{"compound": "sulvanite-type copper vanadium selenide", "system": "optimized from a Cmm2 structure", "method": "GGA-PBEsol", "energy relative to the Imm2 structure [meV/atom]": -137.4}